Computed values

When Mg2Mn2S3Se (R3m) is calculated with SOGGA (remark: not the ground state), the magnetic moment is 1.2 Bohr magnetons per atom.

When K2NiF4-type Sr$_2$VO$_4$ is calculated with AM05, the magnetic moment is 0.1 Bohr magnetons per atom.

When FeRh2In (P4/mmm) is calculated with r2SCAN+SOC, the magnetic moment is 1.2 Bohr magnetons per atom.

When Fe2CoPd2Ni (P4mm) is calculated with DFT (LDA), the magnetic moment is 1.5 Bohr magnetons per atom.

We ran mBEEF on LiSrCuF$_6$ (P312) and found that its magnetic moment is 0.2 Bohr magnetons per atom.

When WFe2 (Fd-3m) is calculated with optB86b-vdW, the magnetic moment is 0.6 Bohr magnetons per atom.

We ran mBEEF on NbCo$_5$ (P$\bar{6}$2m) (cell parameters taken from MnCo$_5$) and found that its magnetic moment is 1.0 Bohr magnetons per atom.

When AgNi$_2$VS$_4$ (P$\bar{4}$2m) (uniaxial [110] strain of +1.2%) is calculated with OFR2, the magnetic moment is 0.2 Bohr magnetons per atom.

We ran DFT-HSE06 on MoTeS$_4$ (P2/m) and found that its magnetic moment is 0.3 Bohr magnetons per atom.

We ran HISS on Mo3Ni (Pm-3n) (on the lattice of Ta3Ni) and found that its magnetic moment is 0.1 Bohr magnetons per atom.

We ran DFT-PBEsol on FePt$_2$Rh (I$\bar{4}$m2) (P = 4 GPa) and found that its magnetic moment is 0.9 Bohr magnetons per atom.

When Cs$_2$MoF$_5$ (P4/mmm) (+0.75% (001) biaxial strain) is calculated with DFT-PBEsol (remark: not the ground state), the magnetic moment is 0.4 Bohr magnetons per atom.